HfTiAl (P63/mmc) / r2SCAN / reflectance (450 nm) 51 % / reflectance (550 nm) 52 % / reflectance (633 nm) 52 % / reflectance (650 nm) 53 %
MgIn2 (P2/m) / r2SCAN / reflectance (450 nm) 88 % / reflectance (550 nm) 88 % / reflectance (633 nm) 88 % / reflectance (650 nm) 88 %
intermetallic Zr7Co3 (P63mc) / r2SCAN / reflectance (450 nm) 57 % / reflectance (550 nm) 59 % / reflectance (633 nm) 60 % / reflectance (650 nm) 60 %
Hf4SiN2 (Cmcm) / r2SCAN / reflectance (450 nm) 43 % / reflectance (550 nm) 51 % / reflectance (633 nm) 53 % / reflectance (650 nm) 53 %